{"compound": "wurtzite AlN with Ca on 16.7% of the cation sites and Si on 16.7% of the cation sites", "system": "stress-free, one quasi-random Al32Ca8Si8N48 cell, single domain", "method": "DFT-r2SCAN", "remark": "the same calculation in r2SCAN+rVV10 missed its lab check; functionals disagree widely", "piezoelectric constant d33 [pm/V]": 4.5, "piezoelectric constant d33,f of a clamped film (along c) [pm/V]": 2.93}